Calculations on the S–Au pair (neutral atoms, isolated) (lowest electronic state found, spin-unrestricted) with scalar-relativistic r2SCAN yield a net number of unpaired spins (0.3 Å apart) of 1, a net number of unpaired spins (0.35 Å apart) of 1, a net number of unpaired spins (0.4 Å apart) of 1, a net number of unpaired spins (0.45 Å apart) of 1, a net number of unpaired spins (0.5 Å apart) of 1 and a net number of unpaired spins (0.6 Å apart) of 1.
With one-shot HSE06 on r2SCAN+rVV10 orbitals and geometries, we obtain for a freestanding ZrO$_{2}$ membrane with (101) faces and 5 cation layers, derived from the tetragonal P42/nmc polymorph (indexed on a 3.6 × 3.6 × 5.2 Å cell, at -1.5% biaxial strain, bare) (remark: not checked against measurements; the k-mesh can miss a band edge) an ionisation energy (mean of both faces) of 8.03 eV, an electron affinity (mean of both faces) of 2.53 eV and a calculated band gap (counting any surface states) of 5.50 eV.
Calculations on the initial uptake of tricarbonyl(trimethylenemethane)ruthenium after the inhibitor (dimethylamino)trimethylsilane (100 Pa; a full layer wherever it stays) on bare W(110) surface relative to amorphous SiO$_{2}$ with 4.1 OH nm⁻² (precursor at 10 Pa) with transition-state theory on r2SCAN+rVV10 (no better than guessing on published processes) (remark: this method missed its lab check on sticking probabilities; first steps on ideal surfaces, not a film's selectivity; one patch of a glass that a learned potential made; the limits are for a further step that takes 1 s or no time; the reference surface relaxed to a lower form; the slab has a lower form; this approach missed its lab check on selectivity; uptake on SiO2 is rough; uptake on W(110) is rough) yield a lower limit of log10 of the uptake rate on W(110) over that on SiO2 (150 °C) of 23.5, a lower limit of log10 of the uptake rate on W(110) over that on SiO2 (250 °C) of 18.7, a upper limit of log10 of the uptake rate on W(110) over that on SiO2 (150 °C) of 27.1 and a upper limit of log10 of the uptake rate on W(110) over that on SiO2 (250 °C) of 23.6.
With PBEsol, we obtain for randomly placed Al atoms on Ru sites in Ru (space group P6$_{3}$/mmc) (12.0 per 100 lattice sites) a density of states at the Fermi level of 0.85 states/(eV atom).
With HSE06 (partly with r2SCAN force constants) + T-matrix and Boltzmann transport, we obtain for a Na-on-In substitution (Na$_\text{In}$) in zinc-blende InP (charge -2, no free-carrier scattering) (remark: the same calculation in r2SCAN missed its lab check on dopants that give free carriers; the defect's scattering is probably a little low) a threshold defect concentration (lowering the lattice thermal conductivity at 300 K by 10%) of 1.3e+18 cm⁻³ and a threshold defect concentration (lowering the lattice thermal conductivity at 300 K by 50%) of 2.2e+19 cm⁻³.
Calculations on the reaction O-H* + MoF6 → O-MoF5* + HF (with that O pulled off the surface in the product's settled form) on amorphous TiO$_{2}$ surface with an OH density of 4.1 nm⁻² (1.46 nm² cell, gas at 10 Pa) with transition-state theory on r2SCAN+rVV10 (remark: not checked against measurements; one patch of a glass that a learned potential made; with estimated vibrations) yield a Arrhenius activation energy of desorption of the gaseous product (250 °C) of 0.38 eV, a log10 of the prefactor of desorption of the gaseous product in s⁻¹ (250 °C) of 15.5 and a log10 of the rate constant of desorption of the gaseous product in s⁻¹ (250 °C) of 11.9.
With r2SCAN on r2SCAN+rVV10 geometries, we obtain for an N atom (in a molecule with no bond to the surface; bonded to 2 C and Sn; accepting an H bond from O) of intact adsorbed Sn(NMe2)4 on OH-terminated amorphous SiO$_{2}$ (4.1 OH nm⁻²) (coverage 0.69 per nm²) (remark: one small patch, and a learned potential made the glass; the surface is metastable, as it has a lower form; at best metastable, as a reacted form is lower) a Bader charge of N (ground state) of -1.24 e, a Bader charge of N (with the core hole, counting its charge) of -1.18 e and an adsorbate's gain of Bader electrons with the core hole (which overstates the charge transfer) of 0.13.
Calculations on AlB2-type Ga$_{2}$Ba (r2SCAN structure) with PBEsol + Boltzmann transport with a constant mean free path (remark: the same calculation in r2SCAN missed its lab check; the mean Hall coefficient's sign depends on the scattering that is assumed; so anisotropic that a polycrystal's value can lie far from the mean) yield an ordinary weak-field Hall coefficient at 295 K (negative if electron-like) (field along a) of -13.6 ×10⁻¹⁰ m³/C, an ordinary weak-field Hall coefficient at 295 K (negative if electron-like) (field along c) of 8.93 ×10⁻¹⁰ m³/C and an ordinary weak-field Hall coefficient at 295 K (negative if electron-like) (averaged over directions) of -6.10 ×10⁻¹⁰ m³/C.